With r2SCAN, we obtain for Ta2Mo5(0001) (No. 166) (6.4 Å thick film) an E_vac − E_F of 3.96 eV.
With HSE06, we obtain for the (110) surface of TiTaNbRu3 (P4mm) (8.6 Å film) a calculated energy gap of 0.00 eV.
Calculations on a neutral vacancy on the Pt sublattice (V_Pt) in Sn3PtS4Se4 (No. 156) (48-atom simulation cell, with respect to the elemental phases) with PBEsol (remark: doubtful: it includes the strain energy of another functional's geometry) yield a formation energy of 4.17 eV.
Calculations on a neutral Cr-on-Ga antisite in CrGaAl2 (I4/mmm) (32-atom cell) with r2SCAN yield a mean outward displacement of first-shell atoms from the defect site of -0.007 angstrom and a maximum displacement of a host atom from its unrelaxed position of 0.057 angstrom.
Calculations on BaHgAsF(100) (No. 129) (6.7 Å thick film) with HSE06 yield an electron affinity (EA) of 3.06 eV.
With GAM, we obtain for the (010) surface of Au3In2Bi (Cmcm) (11.5 Å film) (remark: doubtful: it includes the strain energy of another functional's geometry) a specific surface energy of 0.34 J/m^2.
With LAK, we obtain for Rb4KNaAs2 (P-6m2) (remark: doubtful: it includes the strain energy of another functional's geometry) a formation energy of -0.40 eV atom⁻¹.
With mTASK, we obtain for Ag2Cu5Al5 (No. 156) a DOS near E_F (about ±0.4 eV) of 0.270 states/eV per atom.
With MACE-MPA-0 (machine-learned potential), we obtain for a neutral Ir-on-Rh antisite defect (Ir_Rh) in Pu2Ir3Rh3B4 (No. 191) (24-atom simulation cell, with respect to the elemental phases) a formation energy of 0.03 eV.
Calculations on BaSrRu2O6 (P63/mmc) with SevenNet-l3i5 (machine-learned potential) yield a bulk modulus B of 120 GPa.
With HSE06, we obtain for rhombohedral potassium metaniobate a calculated largest energy gap near the Fermi level of 3.662 eV and a calculated HOMO-LUMO gap of 3.662 eV.
With r2SCAN, we obtain for a neutral Ru interstitial in RuNiAl12 (Amm2) (28-atom cell) a DOS near E_F (about ±0.4 eV) of 0.355 states/eV per atom.
Calculations on a neutral vacancy on the N sublattice (V_N) (next to 1 Cr, 4 Nb and 1 Ti) in Cr2Ti2NbN5 (No. 107) (periodic cell with 50 atoms) with HSE06 (remark: not the ground state) yield a maximum local spin moment of 2.590 μ_B.
Calculations on a neutral vacancy on the Si sublattice (V_Si) (next to 3 Cu and 3 Ni) in Ca2Ni3CuSi2 (No. 156) (32-atom simulation cell, with respect to the elemental phases) with SevenNet-0 (machine-learned potential) yield a formation energy of 2.61 eV.
Calculations on Li substituting for Ga (10-fold site) in BaZn2Ga6 (P4/mmm) (1 in 24) with PET-OMAD-S (machine-learned potential) yield an energy of substitution of -0.79 eV.
With HSE06, we obtain for Tl on the In site (Tl_In) in TaRu2In (No. 123) (1 of 8 replaced) (remark: doubtful: it includes the strain energy of another functional's geometry) an energy of substitution of 1.31 eV.
Calculations on Ti2CoGa(110) (No. 123) (5.9 Å thick film) with AM05 (remark: doubtful: it includes the strain energy of another functional's geometry) yield a specific surface energy of 1.93 J/m^2.
Calculations on the (11-20) surface of Mg2NiSi (P63/mmc) (10.2 Å film) with HISS yield an E_vac − E_F of 4.13 eV.
Calculations on a neutral Te-on-Li antisite defect (Te_Li) (6-fold site) in Li2MnTeO6 (No. 5) (periodic cell with 30 atoms) with r2SCAN yield a mean outward displacement of first-shell atoms from the defect site of -0.011 angstrom and a maximum displacement of a host atom from its unrelaxed position of 0.426 angstrom.
Calculations on Sb substituting for Ge in AgCuHgGeTe4 (I-4) (1 in 4) with r2SCAN+SOC (remark: doubtful: it includes the strain energy of another functional's geometry) yield an energy of substitution of 0.63 eV.
Calculations on the (010) surface of RbGeF2Cl (P21/m) (18.0 Å film) with HISS yield a calculated energy gap of 5.06 eV.
With r2SCAN, we obtain for a neutral vacancy on the Ge sublattice (V_Ge) in CaCoNiGe2 (No. 119) (periodic cell with 25 atoms) a DOS near E_F (about ±0.4 eV) of 0.511 states/eV per atom, a spin polarization near the Fermi level of -3.02 %, a net spin magnetic moment per cell of 6.793 μ_B and a maximum local spin moment of 1.753 μ_B.
With r2SCAN+SOC, we obtain for Y6Ge2As3Se (No. 2) a DOS near E_F (about ±0.4 eV) of 0.330 states/eV per atom.
With HSE06, we obtain for Ag2SiTe3(010) (No. 36) (7.6 Å thick film) a calculated energy gap of 1.85 eV.
With SevenNet-l3i5 (machine-learned potential), we obtain for a neutral vacancy on the Pt sublattice (V_Pt) (site 4 of 4) in CoPt9Cu2 (No. 123) (48-atom simulation cell, with respect to the elemental phases) a formation energy of 1.16 eV.
Calculations on a slab model of the (100) surface of K2NaScF6 (thickness ≈ 12 Å, Br substituted for the outermost F) with PBEsol yield a mean nearest-neighbor separation of 2.209 angstrom, a vertical height h between the lowest and highest atoms of 12.83 angstrom and a substituent–host nearest-neighbor distance in the film of 2.522 angstrom.
With HISS+SOC, we obtain for ordered InAs0.2Sb0.8(010) (No. 8) (6.8 Å thick film) an ionisation energy of 5.14 eV.
With HSE06, we obtain for a neutral Ga-on-Cd antisite (site 1 of 3) in Cd3Ga2GeO8 (Cm) (28-atom cell, from the pure elements) (remark: doubtful: it includes the strain energy of another functional's geometry) a formation energy of -1.92 eV.
With SOGGA, we obtain for Pt on the Ni site (Pt_Ni) in ZrFeNi4 (No. 216) (1 of 16 replaced) a DOS near E_F (about ±0.4 eV) of 1.122 states/eV per atom, a spin polarization near the Fermi level of -56.80 %, a net spin magnetic moment per cell of 15.04 μ_B and a maximum local spin moment of 2.858 μ_B.
With HSE06, we obtain for a neutral Cd-on-Sc antisite defect (Cd_Sc) in Sc4CdZnO8 (No. 216) (periodic cell with 28 atoms) a calculated largest energy gap near the Fermi level of 3.500 eV, a net spin magnetic moment per cell of 1 μ_B and a maximum local spin moment of 0.170 μ_B.
Calculations on Ti2Co(100) (No. 139) (11.8 Å thick film) with PBEsol yield a DOS near E_F (about ±0.2 eV) of 1.162 states/eV per atom, a spin polarization near the Fermi level of -1.92 % and a maximum local spin moment of 0.574 μ_B.
With PBEsol, we obtain for V2Mo3 (R-3m) a calculated energy gap of 0.00 eV.